Calculated properties

monoclinic AlGaO3 | r2SCAN (remark: doubtful: it includes the strain energy of another functional's geometry) | energy of mixing from Al2O3 and Ga2O3 in the C2/m structure -4.430 meV/atom